Computed values

| formula | symmetry | case | theory | shortest distance from Sb to another atom [Å] |
|---|---|---|---|---|
| SbSe2 | C2/m | started as C2 | r2SCAN+D3(BJ) | 2.599 |